Computed values

According to r2SCAN, Hg substituting for In (site 1 of 2) in ScInAlN3 in P3m1 (1 in 6) has a cell length a of 3.385 Å, a unit cell dimension c of 16.37 Å, a doped-site bond distance d_avg, averaged over the 4 nearest neighbours of 2.251 Å and a per-atom volume change ΔV/V0 of 0.534 %.